Simulation summary

According to r2SCAN+rVV10, SnTe [Cmc21] has a calculated direct gap Eg,dir of 0.935 eV. In the lab, SnTe (Fm-3m) shows a band gap of 0.18 eV.

According to HSE06, Ga2PtV [P4/mmm] has a formation energy of -0.45 eV per atom.

According to SCAN+rVV10, AuCs4P2Rb [R-3m] has an atomic volume of 36.5 Å³ per atom.

At the SevenNet-0 (machine-learned potential) level, Ag3Au2In2Ni [C222] shows a G_VRH of 10.00 GPa, a polycrystalline Young's modulus (Hill) of 29.00 GPa, a highest phonon frequency at q = 0 for the cell used in the calculation of 155.6 cm⁻¹, a ΔE_mix vs. I-4m2 AuAg2In and I-4m2 AuNi2In of 31.31 meV per atom, a polycrystalline Poisson's ratio ν (Hill average) of 0.450 and a polycrystalline longitudinal sound velocity of 3.088 km s⁻¹.

According to r2SCAN, Cd5PbSe6 [R3] has a lowest q = 0 optical phonon frequency ν_opt (minus sign if imaginary) of 29.80 cm⁻¹.

According to HSE06, ordered ZrTa0.5Nb0.5O4F [P2] (biaxially strained by +1.5% in the (001) plane) (remark: without LO-TO splitting) has a top zone-centre optical mode of 920 cm⁻¹.

According to MACE-MPA-0 (machine-learned potential), C15 LaCo2 [Fd-3m] (remark: without LO-TO splitting) has a top zone-centre optical mode of 166 cm⁻¹.

According to evGW@r2SCAN, BaO6PtSe [P312] (fixed BaPtTeO6 cell) has a calculated direct gap Eg,dir of 4.228 eV.

According to PBEsol, HfMo3Nb2 [Cmmm] has an electron-phonon resistivity at 300 K of 12.2 μΩ·cm.

According to HSE06, ordered LiCl0.75Br0.25 [Pm-3m] (biaxially strained by +2.4% in the (001) plane) has an atomic volume of 18.3 Å³ per atom.

At the PBEsol level, BaGa2Se4 [I4/m] (remark: doubtful) shows a mh* (harmonic average over directions) of 0.659 m_0.

According to PET-OMat-S (machine-learned potential), CaPd2SrZn [Imm2] has a G_VRH of 21.75 GPa, a polycrystalline Young's modulus (Hill) of 57.08 GPa, a polycrystalline Poisson's ratio ν (Hill average) of 0.312, a polycrystalline longitudinal sound velocity of 3.715 km s⁻¹, a speed of sound (shear waves, polycrystal) of 1.940 km s⁻¹ and a Debye temperature (elastic) of 226.1 K.